Simulation summary

crystal; symmetry; method; E_f [eV atom⁻¹]
titanium orthosilicate (TiSiO₄); I4̄m2, tetragonal; r2SCAN+D3(BJ)-ATM; -3.05